Crystal & Symmetry & Method & Result \\
\hline
In₃AlN₃As & P3m1, trigonal & HSE06 & formation energy -0.1 eV per atom \\
Sc₄BiSb₃Se₄ & I4mm, tetragonal & PBEsol & volume 24 Å³ per atom \\
TaMoAsP & Imm2, orthorhombic & rSCAN & volume 16 Å³ per atom \\
Ti₂Si & P6₃/mmc, hexagonal & r2SCAN & calculated band gap 0.0 eV \\